First-principles data

HSE06 predicts that FeZrCl6 (space group C2/c, monoclinic) has a calculated layer band gap of 3.29 eV. r2SCAN with HSE06 band edges predicts that F on S's site in AgPbAsS3 (space group P21/c) (site 4e at 0.28 0.05 0.16, in the growth that favours it most) (remark: further charges may be stable) has a formation energy with Fermi level at valence band top (charge +1) of -0.15 eV, a formation energy with Fermi level at valence band top (charge 0) of 1.08 eV and a formation energy with Fermi level at valence band top (charge -1) of 2.26 eV. r2SCAN+rVV10 with HSE06 band edges predicts that Te_i in ordered Cd0.75Zn0.25Te (space group I-42m, tetragonal) (in the growth that favours it most) has a formation energy with Fermi level at valence band top (charge +2) of 1.63 eV, a formation energy with Fermi level at valence band top (charge +1) of 1.47 eV, a formation energy with Fermi level at valence band top (charge 0) of 1.78 eV, a formation energy with Fermi level at valence band top (charge -1) of 4.48 eV and a formation energy with Fermi level at valence band top (charge -2) of 6.07 eV. r2SCAN predicts that the (110) surface of MgNb2O6 (space group P42/mnm) (ending in 2 O over O) has a surface energy of 0.9 J/m2. r2SCAN predicts that Te on As's site next to a vacancy of Ga in zinc-blende GaAs (space group F-43m) (remark: v_Ga can rearrange into a lower defect) has a binding energy (positive if they attract) (Te_As(+1) + v_Ga(-2) → Te_As–v_Ga(-1)) of 1.20 eV and a binding energy (positive if they attract) (Te_As(+1) + v_Ga(-3) → Te_As–v_Ga(-2)) of 1.40 eV. r2SCAN gives neutral V_Sn in ilmenite-type zinc metastannate (space group R-3, rhombohedral) (Sn-rich) a formation energy of 9.8 eV. r2SCAN+rVV10 gives the (010) surface of Y5PTe5 (space group C2/m) (ending in Y5PTe5 over Y5PTe5) a work function of 3.5 eV. r2SCAN gives the (As_Si + As_Si) complex in zinc-blende Si0.5Ge0.5 (an ordered alloy) (remark: As_Si–As_Si(+2) can rearrange into a lower defect; As_Si–As_Si can rearrange into a lower defect) a lowest energy found relative to the nearest pair (charge +2, 5.55 Å apart) of -0.07 eV. HSE06 gives Pt_i diffusion in silicon (diamond-cubic, charge state 0) a migration barrier (in all three dimensions) of 0.28 eV. r2SCAN+rVV10 with HSE06 band edges gives F_Cl in C8H14ClGaN6S2 (space group P-1, triclinic) (in equilibrium with the phases into which the crystal would decompose) a formation energy with Fermi level in mid gap of -0.03 eV. HSE06 gives the (111) surface of Sr2OsH6 (space group Fm-3m, cubic) (Sr-terminated, with 3 H beneath, from the bulk band edges) an ionization potential of 3.9 eV. r2SCAN+rVV10 predicts that the (001) surface of Tl2CS3 (space group C2/c) (ending in S over Tl, from the bulk band edges) has an ionization potential of 4.8 eV.